Calculated properties

| Compound | Symmetry | Functional | Result |
|---|---|---|---|
| CsMnScSe<sub>3</sub> | Cmcm, #63 | r²SCAN+rVV10 | mean Bader atomic volume of cesium 36.7 Å³; mean Bader atomic volume of manganese 13.7 Å³; mean Bader atomic volume of scandium 11.0 Å³; mean Bader atomic volume of selenium 35.5 Å³ |
| La<sub>12</sub>InSi<sub>6</sub> | Im-3, #204 | r²SCAN | bare conduction-electron plasma energy E<sub>p</sub> 1.29 eV; first (lowest) plasmon energy 12.31 eV; plasmonic figure of merit −ε′/ε″ at 633 nm 0.07; solar absorptance α<sub>s</sub> (opaque) 44 %; daylight transmittance of a 10 nm film 25 %; mean imaginary dielectric constant ε₂ due to interband transitions at wavelengths of 800 to 2500 nm 35 |
| In2ClF | P21/m | r²SCAN+rVV10 | average volume per atom 23.6 Å³ per atom |
| SrPd<sub>2</sub>GeSb | P4/nmm, #129 | r²SCAN | V<sub>zz</sub>(Sr) 0.57 ×10²¹ V/m²; electric field gradient asymmetry η at the strontium nucleus 0.00; magnitude of C<sub>Q</sub>(Sr) 4.23 MHz; frequency of the uppermost Sr NQR line 0.705 MHz; V<sub>zz</sub>(Ge) -7.46 ×10²¹ V/m²; electric field gradient asymmetry η at the germanium nucleus 0.00 |
| LaYPt2 | Amm2 | r²SCAN | elastic stiffness constant C<sub>44</sub> 24.9 GPa; elastic stiffness constant C<sub>55</sub> 43.0 GPa; elastic stiffness constant C<sub>66</sub> 36.9 GPa |
| Pd<sub>6</sub>AuGe | P4/mmm, #123 | r²SCAN | DOS at E<sub>F</sub> with SOC 0.69 per eV per atom |
| SrSiH | R-3m | r²SCAN | unscreened plasma frequency 2.05 eV; Fermi velocity v<sub>F</sub> (rms) 4.38 ×10⁵ m/s; electrical resistivity times electron MFP 53.2 ×10⁻¹⁶ Ω m²; minimum unscreened plasma frequency 0.74 eV; largest principal value of ω<sub>p</sub> 2.45 eV; resistivity–mean free path product along the best axis 37.3 ×10⁻¹⁶ Ω m² |
| Co<sub>3</sub>(C<sub>2</sub>O<sub>4</sub>)(SeO<sub>3</sub>)<sub>2</sub> | C2/m, #12 | HSE06 | calculated energy gap 3.64 eV |
| LaLu3S6 | P21/m | r²SCAN | V<sub>zz</sub>(La) -3.76 ×10²¹ V/m²; electric field gradient asymmetry η at the lanthanum nucleus 0.30; magnitude of C<sub>Q</sub>(La) 18.8 MHz; frequency of the uppermost La NQR line 3.98 MHz |
| HfZrCSb | P-3m1, #164 | r²SCAN | V<sub>zz</sub>(Hf) 5.44 ×10²¹ V/m²; electric field gradient asymmetry η at the hafnium nucleus 0.00; magnitude of C<sub>Q</sub>(Hf) 443 MHz; frequency of the uppermost Hf NQR line 95.0 MHz; V<sub>zz</sub>(Zr) 2.85 ×10²¹ V/m²; electric field gradient asymmetry η at the zirconium nucleus 0.00 |
| La<sub>2</sub>AlGe<sub>2</sub> | C2/m, #12 | r²SCAN | imaginary part of the dielectric constant due to interband transitions at 0.5 eV 47; imaginary part of the dielectric constant due to interband transitions at 0.75 eV 33; imaginary part of the dielectric constant due to interband transitions at 1 eV 24; imaginary part of the dielectric constant due to interband transitions at 1.25 eV 21; imaginary part of the dielectric constant due to interband transitions at 1.5 eV 19; imaginary part of the dielectric constant due to interband transitions at 2 eV 18 |
| CsZn4(BO3)(PO4)2 | P21/m | r²SCAN | elastic stiffness constant C<sub>46</sub> -2.4 GPa |
| Ca<sub>2</sub>Ge<sub>2</sub>Bi | P4/mbm, #127 | r²SCAN+rVV10 | bulk modulus K 53 GPa |
| ZrNbAg<sub>2</sub>Ge<sub>4</sub> | P4mm, #99 | r²SCAN | bare conduction-electron plasma energy E<sub>p</sub> 3.16 eV; minimum principal-axis bare plasma energy ħω_p,min 2.12 eV; first (lowest) plasmon energy 16.73 eV; solar absorptance α<sub>s</sub> (opaque) 42 %; daylight transmittance of a 10 nm film 17 %; width of the hyperbolic region 0.00 eV |
| Pt3Rb2S6U | Fmmm, no. 69 | r²SCAN shifted to the HSE06 gap | refractive index n<sub>a</sub> at 589 nm 2.74; refractive index at 589 nm for light polarized along b 2.35; refractive index n<sub>c</sub> at 589 nm 2.77 |
| Na2BiInI6 | R3 | r²SCAN+rVV10 | calculated energy gap 1.67 eV |